Calculated properties

Q: What does GGA-PBEsol give for VCrW (Fmm2)?
A: The cell volume per atom is 13.2 Å³/atom.

Task: estimate the HSE06 hybrid DFT result for ZrPtCu2 (#123).
Answer: cell volume per atom 15.6 Å³/atom

Task: estimate the r2SCAN meta-GGA result for Y3Ru2Pt (#123).
Answer: cell volume per atom 20.0 Å³/atom

Task: estimate the r2SCAN+SOC result for MgScPt (#63).
Answer: cell volume per atom 18.6 Å³/atom

Task: estimate the PET-OMat-S (machine-learned potential) result for PtAl3 (#164).
Answer: cell volume per atom 16.1 Å³/atom

Q: What does r2SCAN meta-GGA give for Pb6S5Se (#12)?
A: The cell volume per atom is 27.1 Å³/atom.

Task: estimate the r2SCAN meta-GGA result for Ni4AgSb (#12).
Answer: cell volume per atom 13.0 Å³/atom

Q: What does r2SCAN meta-GGA give for NH4At (#44)?
A: The cell volume per atom is 17.2 Å³/atom.